Simulation summary

Within SevenNet-l3i5 (machine-learned potential), Ta$_{6}$O in C2/m, No. 12 is found to have a volume of 16.5 Å^3/atom.
PtSeS in P2/m (P2/m order with 58% unlike pairs) was studied in HSE06+D3, where its volume equals 20.5 Å^3/atom.
TiMnAu$_{4}$Zn$_{2}$ in P4/mmm, No. 123 was studied in r2SCAN, where its volume equals 16.2 Å^3/atom.
Nb$_{3}$Si$_{5}$C$_{8}$ in P3m1, No. 156 (at 8 GPa) was studied in SevenNet-l3i5 (machine-learned potential), where its volume equals 11.4 Å^3/atom.
Within mBEEF, Bi$_{8}$Te$_{3}$ in R$\bar{3}$m, No. 166 (-0.5% biaxial strain in the (0001) plane) is found to have a volume of 34.4 Å^3/atom.
Within PET-OMAD-S (machine-learned potential), HfWCSi in R3m, No. 160 (at 10 GPa) (remark: doubtful: it relaxed to a cell whose proportions differ from the given one's by over 8%) is found to have a volume of 13.3 Å^3/atom.
Mo$_{5}$Pd in Cmmm, No. 65 was studied in optPBE-vdW, where its volume equals 15.8 Å^3/atom.
Ag3Cu5 in P2/m (+1.5% biaxial strain in the (001) plane) was studied in PET-OMat-S (machine-learned potential), where its volume equals 14.3 Å^3/atom.
FePd$_{3}$Ni$_{4}$ in I4/mmm, No. 139 was studied in EAM (force field), where its volume equals 12.7 Å^3/atom.
HfTiGe$_{2}$O$_{8}$ in I$\bar{4}$, No. 82 (+1.6% biaxial strain in the (001) plane) was studied in r2SCAN, where its volume equals 10.1 Å^3/atom.
AuAg$_{6}$ in R$\bar{3}$m, No. 166 (at 7.5 GPa) was studied in r2SCAN, where its volume equals 16.5 Å^3/atom.
CaMg2Ir in Cmcm (-0.5% biaxial strain in the (001) plane) was studied in PET-OMAD-S (machine-learned potential), where its volume equals 21.4 Å^3/atom.